First-principles data

KBiS2 (R-3m), (11-20) surface, 12.3 Å film by r2SCAN+rVV10 => ionization potential 4.6 eV
CdCoBr₄, freestanding sheet by DFT-PBE => ionization potential 6.2 eV